Computed values

## low-density amorphous InGaZnO4 (4.75 g/cm³), Zn atom (bonded to 4 O; 3.73 Å from the defect) at interstitial H (charge -1; as H on metal; nearest metals In at 1.7 Å, Ga at 2.8 Å, Ga at 3.5 Å and Zn at 3.7 Å)
LAK on r²SCAN geometries results
remark: such values missed their lab check; a learned potential made the glass; usually not the lowest form at this charge
C_Q(⁶⁷Zn): 44.7 MHz